Calculated properties

NaCN₄H₃O (Pmma, #51), nanosheet, 1L nanosheet by rev-vdW-DF2 -> cleaving energy 0.86 J/m2
As2 Nb1(100) (C2/m, #12), 12.2 Å slab by rev-vdW-DF2 -> workfunction 4.96 eV
Ga1 N2 P1 Zr4 (P6̄m2, #187), neutral native P interstitial (Pᵢ), cell size N_atoms = 32 by PBEsol -> electronic DOS in a window of about ±0.4 eV centered on the Fermi energy 0.327 states/eV per atom
Pt6Ir4AlCo (Amm2) by r²SCAN+rVV10 (remark: not the ground state) -> electronic DOS in a window of about ±0.4 eV centered on the Fermi energy 0.977 states/eV per atom, electron spin polarization in an energy window around EF -5.36 %, maximum site-projected spin moment 2.176 μB
V2CdCl6 (C2/m), Nb substituting for V, 1 in 6 by PBEsol (remark: not the ground state; doubtful: the cells may be in different spin or electronic states, so their differences needn't come from the stated change) -> total spin moment per cell 12 μB
Ag2 Al7 La3 (R3̄m, #166), Ag-site Cu (Cu_Ag), sublattice concentration 1/8 by r²SCAN+rVV10 -> ΔE_sub 0.00 eV
Al1 La3 Mn1 S7 (P6₃, #173), La-site Y (Y_La), sublattice concentration 1/6 by HSE06 (remark: not the ground state) -> ΔE_sub 0.50 eV
WIr3 (Pm-3m), neutral Ir vacancy, 32-atom cell, W-rich by HSE06 (remark: doubtful: it includes the strain energy of another functional's geometry) -> defect formation enthalpy ΔHf 2.33 eV
L21 TaNi₂Al(110), 12.6 Å slab by HSEsol+SOC -> calculated band gap Eg 0.00 eV; vs measured: bulk TaNi2Al (Heusler, Fm-3m): band gap = 0 eV (a metal, no gap)
Nb1 Ru3 (I4/mmm, #139), Ru-site Mn (Mn_Ru) (site 2 of 2), sublattice concentration 1/24 by r²SCAN -> lattice parameter along the a axis 3.855 Å, cell length c 7.845 Å, average nearest-neighbor distance at the 12-coordinate dopant site 2.763 Å, relative variation of the volume per atom 0.134 %
Al1 B2 Ga1 P4(010) (Cm, #8), 8.7 Å slab by HSE06 -> EA 4.49 eV
GaAlSe3, sheet by LDA -> ionization potential (IP) 6.32 eV
YRe4Si2 (P42/mnm), Ga substituting for Si, 1 in 8 by PET-OMAD-S (machine-learned potential) -> ΔE_sub 1.19 eV
Zn3V2O8 (Cmce), Ag substituting for Zn (site 2 of 2), 1 in 6 by r²SCAN -> calculated ε(lowest unoccupied) − ε(highest occupied) 0.547 eV
Co2 Si2 Y1(100) (I4/mmm, #139), 7.7 Å slab by HISS -> workfunction 4.18 eV
Mo2P3 (C2/m) by HISS -> electronic DOS in a window of about ±0.4 eV centered on the Fermi energy 0.213 states/eV per atom